Within r2SCAN meta-GGA, hexagonal WRe2Os2C2 in P63/mmc is found to have a cell volume per atom of 12 A^3/atom.
Within r2SCAN+U, monoclinic TiTcO4 in P2/c is found to have a compression modulus of 232 GPa.
Within r2SCAN meta-GGA, triclinic ZnGeSiO5 in P1 is found to have a net magnetization of 0.0 μB/atom.
Within r2SCAN meta-GGA, trigonal SnSi5 in P3m1 is found to have a density of 3.34 g/cm³, an energy above the convex hull of competing phases of 54 meV atom⁻¹, an E_coh per atom of 4.38 eV per atom and a density of states at the Fermi level of 0.09 per eV per atom.
CsCl-type SrTe in Pm-3m was studied in r2SCAN+rVV10, where its cell volume per atom equals 33 A^3/atom.
The (112) surface of NbV5In2 in P-4m2 was studied in r2SCAN meta-GGA, where its specific surface energy equals 1.9 J/m².
The (103) surface of Nb3Al in P4/mmm was studied in r2SCAN meta-GGA, where its specific surface energy equals 2.2 J/m².
Within HSE06 hybrid DFT, trigonal LiZnScN2 in P3m1 is found to have a theoretical bandgap of 3.1 eV.